Calculated properties

Cu2CdGeTe2Se2 (Fmm2, orthorhombic) | Boltzmann equation in r2SCAN+rVV10 | share of the lattice thermal conductivity that is tunnelling between modes at 300 K by the Boltzmann equation in r2SCAN 2.53 % | mean width of the phonons, as a share of their frequency, at 300 K by the Boltzmann equation in r2SCAN 2.77 %
stannite Cu2ZnGeS4 (I-42m, tetragonal) | Boltzmann equation in r2SCAN | share of the lattice thermal conductivity that is tunnelling between modes at 300 K by the Boltzmann equation in r2SCAN 1.78 % | ratio of the best direction's lattice thermal conductivity to the worst's at 300 K by the Boltzmann equation in r2SCAN 1.15 | lattice thermal conductivity in r2SCAN at 300 K in the worst direction 8.40 W/(m K) | mean width of the phonons, as a share of their frequency, at 300 K by the Boltzmann equation in r2SCAN 2.40 % | mean lattice thermal conductivity at 300 K by the Boltzmann equation in r2SCAN 9.20 W/(m K)
hexagonal antiperovskite Ba3BiN | Boltzmann equation in r2SCAN | share of the lattice thermal conductivity that is tunnelling between modes at 300 K by the Boltzmann equation in r2SCAN 9.67 % | ratio of the best direction's lattice thermal conductivity to the worst's at 300 K by the Boltzmann equation in r2SCAN 3.31 | lattice thermal conductivity in its worst direction at 300 K by the Boltzmann equation in r2SCAN 0.71 W/(m K) | mean width of the phonons, as a share of their frequency, at 300 K by the Boltzmann equation in r2SCAN 5.05 % | mean lattice thermal conductivity at 300 K by the Boltzmann equation in r2SCAN 1.26 W/(m K)
SiSe (Cmc21, orthorhombic) | Boltzmann equation in r2SCAN+rVV10 | share of the lattice thermal conductivity that is tunnelling between modes at 300 K by the Boltzmann equation in r2SCAN 1.00 % | ratio of the lattice thermal conductivity in r2SCAN with dispersion forces at 300 K in the best direction to that in the worst 13.57 | lattice thermal conductivity in its worst direction at 300 K by the Boltzmann equation in r2SCAN 1.25 W/(m K) | mean width of the phonons, as a share of their frequency, in r2SCAN with dispersion forces at 300 K 1.3 % | mean lattice thermal conductivity at 300 K by the Boltzmann equation in r2SCAN 10.68 W/(m K)
AgIn3Sb2Se2 (P-4m2) | Boltzmann equation in r2SCAN+rVV10 | share of the lattice thermal conductivity that is tunnelling between modes at 300 K by the Boltzmann equation in r2SCAN 6.11 % | mean width of the phonons, as a share of their frequency, at 300 K by the Boltzmann equation in r2SCAN 3.12 %
MgZrN2 (I41/amd, tetragonal) | Boltzmann equation in r2SCAN | share of the lattice thermal conductivity that is tunnelling between modes at 300 K by the Boltzmann equation in r2SCAN 3.62 % | ratio of the best direction's lattice thermal conductivity to the worst's at 300 K by the Boltzmann equation in r2SCAN 1.25 | lattice thermal conductivity in its worst direction at 300 K by the Boltzmann equation in r2SCAN 10.49 W/(m K) | mean width of the phonons, as a share of their frequency, at 300 K by the Boltzmann equation in r2SCAN 1.79 % | mean lattice thermal conductivity in r2SCAN at 300 K 12.2 W/(m K)
monoclinic ZrO2 | Boltzmann equation in r2SCAN | share of the lattice thermal conductivity that is tunnelling between modes at 300 K by the Boltzmann equation in r2SCAN 4.36 % | ratio of the best direction's lattice thermal conductivity to the worst's at 300 K by the Boltzmann equation in r2SCAN 1.34 | lattice thermal conductivity in its worst direction at 300 K by the Boltzmann equation in r2SCAN 8.69 W/(m K) | mean width of the phonons, as a share of their frequency, in r2SCAN at 300 K 1.6 % | mean lattice thermal conductivity at 300 K by the Boltzmann equation in r2SCAN 10.26 W/(m K) [experimental value: thermal conductivity = 7.1 W/(m K) (monoclinic, ceramic, 298 K)]
La6WO12 (R-3, rhombohedral) | Boltzmann equation in r2SCAN | share of the lattice thermal conductivity that is tunnelling between modes at 300 K by the Boltzmann equation in r2SCAN 12.13 % | ratio of the best direction's lattice thermal conductivity to the worst's at 300 K by the Boltzmann equation in r2SCAN 1.23 | lattice thermal conductivity in r2SCAN at 300 K in the worst direction 3.25 W/(m K) | mean width of the phonons, as a share of their frequency, at 300 K by the Boltzmann equation in r2SCAN 2.78 % | mean lattice thermal conductivity at 300 K by the Boltzmann equation in r2SCAN 3.50 W/(m K)
AgCuAl2Te2Se2 (C2, monoclinic) | Boltzmann equation in r2SCAN+rVV10 | share of the lattice thermal conductivity that is tunnelling between modes at 300 K by the Boltzmann equation in r2SCAN 5.23 % | ratio of the lattice thermal conductivity in r2SCAN with dispersion forces at 300 K in the best direction to that in the worst 1.44 | lattice thermal conductivity in r2SCAN with dispersion forces at 300 K in the worst direction 1.52 W/(m K) | mean width of the phonons, as a share of their frequency, in r2SCAN with dispersion forces at 300 K 2.8 % | mean lattice thermal conductivity at 300 K by the Boltzmann equation in r2SCAN 1.83 W/(m K)
Ga4SnSb2Te (I-42m) | Boltzmann equation in r2SCAN+rVV10 | share of the lattice thermal conductivity that is tunnelling between modes at 300 K by the Boltzmann equation in r2SCAN 1.00 % | ratio of the best direction's lattice thermal conductivity to the worst's at 300 K by the Boltzmann equation in r2SCAN 1.11 | lattice thermal conductivity in its worst direction at 300 K by the Boltzmann equation in r2SCAN 13.39 W/(m K) | mean width of the phonons, as a share of their frequency, at 300 K by the Boltzmann equation in r2SCAN 0.70 % | mean lattice thermal conductivity in r2SCAN with dispersion forces at 300 K 14.39 W/(m K)
CuAlTe2 (I-42d, tetragonal) | Boltzmann equation in r2SCAN | share of the lattice thermal conductivity that is tunnelling between modes at 300 K by the Boltzmann equation in r2SCAN 1.13 % | ratio of the best direction's lattice thermal conductivity to the worst's at 300 K by the Boltzmann equation in r2SCAN 1.01 | lattice thermal conductivity in its worst direction at 300 K by the Boltzmann equation in r2SCAN 9.76 W/(m K) | mean width of the phonons, as a share of their frequency, at 300 K by the Boltzmann equation in r2SCAN 1.07 % | mean lattice thermal conductivity at 300 K by the Boltzmann equation in r2SCAN 9.85 W/(m K) [experimental value: thermal conductivity = 3.2 W/(m K) (chalcopyrite)]
zinc blende GaAs | Boltzmann equation in r2SCAN | share of the lattice thermal conductivity that is tunnelling between modes at 300 K by the Boltzmann equation in r2SCAN 0.28 % | ratio of the best direction's lattice thermal conductivity to the worst's at 300 K by the Boltzmann equation in r2SCAN 1.00 | lattice thermal conductivity in its worst direction at 300 K by the Boltzmann equation in r2SCAN 44.24 W/(m K) | mean width of the phonons, as a share of their frequency, at 300 K by the Boltzmann equation in r2SCAN 0.47 % | mean lattice thermal conductivity in r2SCAN at 300 K 44.2 W/(m K) [experimental value: thermal conductivity = 0.44 W/(cm K)]